r²SCAN gives La4GePTe2 [P2/m] an electronic density of states near the Fermi level (within about 0.4 eV) of 0.324 states/eV per atom.
GGA-PBEsol predicts that MoZn6 [Fm-3m] has an electronic density of states near the Fermi level (within about 0.4 eV) of 0.671 states/eV per atom.
GGA-PBEsol predicts that a neutral Te vacancy in CrNi3Te4 [P-43m] (32-atom cell) has an electronic density of states near the Fermi level (within about 0.4 eV) of 0.776 states/eV per atom, a spin polarization P close to the Fermi level of -2.49 % and a highest spin moment of any atom of 0.211 Bohr magnetons.
TASK predicts that the (001) surface of LiUN2 [I41/amd] (8.3 Å film) has a workfunction of 1.3 eV.
HSE03 predicts that Nb14WPt [Cmmm] has an electronic density of states near the Fermi level (within about 0.4 eV) of 0.885 states/eV per atom.
MACE-MPA-0 (machine-learned potential) gives the (001) surface of NiSeS [P213] (14.2 Å film) a specific surface energy of 0.2 J/m2.
GGA-PBEsol predicts that the (10-10) surface plane of Y2Fe3Si [P6_3/mmc] (4.4 Å film) has an average nearest-neighbor distance of 2.479 angstrom, a film thickness (nucleus to nucleus) of 3.274 angstrom and a smallest interatomic separation of 2.230 angstrom.
r²SCAN+D4 gives the (001) surface of Ag2S [P212121] (10.6 Å film) an ionisation energy of 5.5 eV.